Calculated properties

short-circuited Ru(0001)/Pca2_1-Hf$_{0.5}$Zr$_{0.5}$O$_{2}$(111)/Ru(0001) heterostructure, 6 cation planes thick, ordered alloy, hcp Ru strained to fit the film, abrupt single-domain model, polarization counted from cubic fluorite, with Mg in place of all the outermost cations and 1 O removed for each outermost cation at its top interface, polarized away from the top interface / LDA on r2SCAN+rVV10 geometries (remark: not checked against measurements) / n-type Schottky barrier shift at the top interface with respect to the stoichiometric case 0.97 eV